Crystal, Symmetry, Functional, Calculated band gap [eV]
Ga2AlBN4, Cm, PBEsol, 2.81